Computed values

[r²SCAN+U] NiAsO3 (P1): phonon mean free path at 50% cumulative lattice thermal conductivity at room temperature (BTE, r2SCAN+U) = 41.1 nm, four-phonon contribution to the total scattering rate of heat-carrying phonons at room temperature (BTE, r2SCAN+U) = 5.0 %
[r²SCAN+rVV10] GdAgBi2 (P4/nmm): net magnetization = 0.0 μ_B/atom
[DFT (r2SCAN)] ThAgSn2 (P4/mmm): formation enthalpy = -0.4 eV atom⁻¹
[r²SCAN+rVV10] K2GeP2 (Ibam): ρ_calc = 2.54 g cm⁻³, decomposition energy (negative if stable) = -27 meV/atom, cohesive energy of the solid = 3.09 eV atom⁻¹
[DFT (r2SCAN)] Zr5Sn3Se (P63/mcm): net magnetization = 0.0 μ_B/atom
[DFT (r2SCAN)] IrSb2 (P21/c): κ_ph,a (300 K, r2SCAN BTE) = 17.77 W/mK, lattice thermal cond. κ_latt ∥ b (T = 300 K, r2SCAN, Boltzmann eq.) = 19.44 W/mK, phonon thermal conductivity along the c axis at room temperature from r2SCAN Boltzmann transport calculations = 19.47 W/mK, phonon MFP at 50% of cumulative κ_L at room temperature from the Boltzmann transport equation with r2SCAN = 96.3 nm, directionally averaged lattice thermal conductivity κ_l at room temperature for a monoisotopic composition (Peierls–Boltzmann equation, r2SCAN) = 18.52 W/mK, Γ_4ph/Γ_total of heat-carrying phonons at room temperature (r2SCAN, BTE) = 3.6 %
[AMSET (on r²SCAN's bands)] osarsite (OsAsS) (P21/c): electron drift mobility in the photodiode = 54.3 cm²/(V s), photodiode hole mobility μ_h = 52.6 cm²/(V s)
[hybrid DFT (HSE06)] Cu2MgBr4 (I-42m): calculated smallest direct band-gap energy E_g,dir = 3.14 eV, ρ_calc = 4.07 g cm⁻³, decomposition energy (negative if stable) = 33 meV/atom
[DFT (r2SCAN)] W3Fe3C (Fd-3m): ρ_calc = 13.96 g cm⁻³, decomposition energy (negative if stable) = 89 meV/atom, cohesive energy of the solid = 6.47 eV atom⁻¹, electronic DOS g(E_F) = 0.69 per eV per atom
[DFT (r2SCAN)] MgFeGaO4 (Imma): ρ_calc = 4.80 g cm⁻³, decomposition energy (negative if stable) = 59 meV/atom, cohesive energy of the solid = 5.12 eV atom⁻¹
[HSEsol] Ca5Se4S (I-4m2): calculated E_gap = 3.4 eV
[r²SCAN+rVV10] PbSnTe2 (P4/mmm): formation enthalpy = -0.4 eV atom⁻¹